Within HSE06+D3, of the electrons alone, at long wavelengths, BiAsO3 (#14) is found to have an optical birefringence of 0.200 and an index of refraction of 2.131. Within r2SCAN, of the electrons alone, at long wavelengths, wulfenite (PbMoO4) (I41/a) is found to have an optical birefringence of 0.094 and an index of refraction of 2.242. In experiments on PbMoO4 (I41/a), the size of the birefringence is 0.122 (wulfenite, at 589 nm) and the refractive index is 2.386 (at 633 nm). MgAlF5 (C2/c) was studied in r2SCAN, of the electrons alone, at long wavelengths, where its optical birefringence equals 0.013 and its index of refraction equals 1.389. half-Heusler LiCdSb was studied in r2SCAN, of the electrons alone, at long wavelengths, where its optical birefringence equals 0.000 and its index of refraction equals 3.509. Within r2SCAN, of the electrons alone, Bi2InS4Cl (#12) is found to have an optical birefringence of 0.264 and an index of refraction of 3.014. Within r2SCAN, of the electrons alone, at long wavelengths, trigonal Li2ZrF6 is found to have an optical birefringence of 0.008 and an index of refraction of 1.510. Na2TiWO6 (P-1) was studied in HSE06, of the electrons alone, at long wavelengths, where its optical birefringence equals 0.350 and its index of refraction equals 1.881. K3SiF7 (#127) was studied in r2SCAN, of the electrons alone, at long wavelengths, where its optical birefringence equals 0.007 and its index of refraction equals 1.398.